First-principles data

1. Mn2Au2Te (space group P4/nmm): r2SCAN+rVV10 maximum atomic magnetic moment μ_max 4.21 μB, spontaneous magnetization 0.00 T, spin polarization ratio at the Fermi energy (absolute value) 0.00 %, energy by which FM order is favored over the best competing order -168 meV per magnetic atom